Calculated properties

RbCsS (space group #129) was studied in DFT-PBEsol, where its atomic volume equals 37.9 Å^3/atom. LiNbO3-type ZnSnO$_{3}$ (uniaxial strain ε = +2.25% along [0001]) was studied in PBEsol+D3(BJ), where its atomic volume equals 11.3 Å^3/atom. Within DFT (LDA), eta-Ti$_{3}$N$_{2}$ (pressure: 15 GPa) is found to have an atomic volume of 10.1 Å^3/atom. Li6OTe2 (space group Fm-3m) was studied in SevenNet-l3i5 (machine-learned potential), where its atomic volume equals 18.1 Å^3/atom. Within DFT-PBEsol, Be2ZnSSe2 (space group Cmc21) is found to have an atomic volume of 17.5 Å^3/atom. Ti$_{2}$InN (space group #160) was studied in DFT (r2SCAN), where its atomic volume equals 14.3 Å^3/atom. TaMo$_{2}$Si$_{2}$C$_{5}$ (space group #156) was studied in DFT (r2SCAN), where its atomic volume equals 12.1 Å^3/atom. Within DFT (r2SCAN), ScZrGe (space group P4/nmm) is found to have an atomic volume of 20.9 Å^3/atom.